DFT results

Formula & Space group & Method & Remark & Energy of mixing from InAl2NAs2 and InGa2NAs2 in the Cm structure [meV/atom] \\
\hline
In₂AlGa₃N₂As₄ & P1, #1 & r²SCAN & doubtful: it includes the strain energy of another functional's geometry & 6.800 \\